## a-SiO$_{2}$ with an OH site density of 4.1 sites/nm², MoCl5 adsorbed on a full inhibitor layer of (dimethylamino)trimethylsilane (bound by SiMe3(NMe2) + H* → SiC3H9* + C2H7N; 2.8 per nm²), less one molecule per cell,, 10 Pa gas pressure, 1.45 nm² cell
transition-state theory on rev-vdW-DF2//r²SCAN+rVV10 results
remark: not checked against measurements; one patch of a glass that a learned potential made; the slab has a lower form; with estimated vibrations
base-10 logarithm of the equilibrium fractional coverage of the intact adsorbate at 400 °C, without reactions: -9.2

## NH$_{2}$/NH-terminated amorphous Si$_{3}$N$_{4}$ (4.3 NH$_{2}$/nm², 4.3 NH/nm²), tricarbonyl(trimethylenemethane)ruthenium adsorbed on a full inhibitor layer of butylamine (bound by BuNH2 → C4H11N*; 1.7 per nm²), 10 Pa gas pressure, 1.16 nm² cell
transition-state theory on rev-vdW-DF2//r²SCAN+rVV10 results
remark: not checked against measurements; one patch of a glass that a learned potential made; the reference layer relaxed to a lower form; the slab has a lower form; with estimated vibrations
base-10 logarithm of the equilibrium fractional coverage of the intact adsorbate at 250 °C, without reactions: -8.0

## a-HfO$_{2}$ with an OH site density of 6.7 sites/nm², H2O adsorbed on a full inhibitor layer of (dimethylamino)trimethylsilane (bound by SiMe3(NMe2) + H* → SiC3H9* + C2H7N; 2.5 per nm²), 10 Pa gas pressure, 1.19 nm² cell
transition-state theory on rev-vdW-DF2//r²SCAN+rVV10 results
remark: r2SCAN+rVV10 missed its lab check on layers' densities and losses; one patch of a glass that a learned potential made
base-10 logarithm of the equilibrium fractional coverage of the intact adsorbate at 250 °C, without reactions: -4.6

## a-Al$_{2}$O$_{3}$ with an OH site density of 7.2 sites/nm², bis(ethylcyclopentadienyl)ruthenium adsorbed on a full inhibitor layer of (dimethylamino)trimethylsilane (bound by SiMe3(NMe2) + H* → SiC3H9* + C2H7N; 2.7 per nm²), less one molecule per cell,, 10 Pa gas pressure, 1.11 nm² cell
transition-state theory on ωB97M-V//r²SCAN+rVV10 results
remark: not checked against measurements; one patch of a glass that a learned potential made; the slab has a lower form; with estimated vibrations
base-10 logarithm of the equilibrium fractional coverage of the intact adsorbate at 250 °C, without reactions: -4.9

## bare TiN(100), TiCl4 adsorbed on a full inhibitor layer of acetic acid (bound by AcOH → C2H3O2* + ½ H2; 5.6 per nm²), less one molecule per cell,, 1.78 nm² cell, gas at 10 Pa
transition-state theory on r²SCAN+rVV10 results
remark: not checked against measurements; with estimated vibrations
base-10 logarithm of the equilibrium fractional coverage of the intact adsorbate at 250 °C, without reactions: 0.0

## bare Ru(0001), trichloro(cyclopentadienyl)hafnium adsorbed on a full inhibitor layer of butanethiol (bound by BuSH → C4H9S* + ½ H2; 5.7 per nm²), 1.57 nm² cell, gas at 10 Pa
transition-state theory on r²SCAN+rVV10 results
remark: not checked against measurements; with estimated vibrations
base-10 logarithm of the equilibrium fractional coverage of the intact adsorbate at 250 °C, without reactions: -10.3

## bare Cu(111), tetrakis(dimethylamido)hafnium adsorbed on a full inhibitor layer of methanethiol (bound by MeSH → CH3S* + ½ H2; 6.1 per nm²), 1.48 nm² cell, gas at 10 Pa
transition-state theory on rev-vdW-DF2//r²SCAN+rVV10 results
remark: not checked against measurements; with estimated vibrations
base-10 logarithm of the equilibrium fractional coverage of the intact adsorbate at 250 °C, without reactions: -10.4

## bare W(110) surface, TaCl5 adsorbed on a full inhibitor layer of aniline (bound by aniline → C6H6N* + ½ H2; 2.0 per nm²), 10 Pa gas pressure, 1.48 nm² cell
transition-state theory on r²SCAN+rVV10 results
remark: not checked against measurements; the inhibitors move aside, over an unknown barrier; with estimated vibrations
base-10 logarithm of the equilibrium fractional coverage of the intact adsorbate at 400 °C, without reactions: 0.0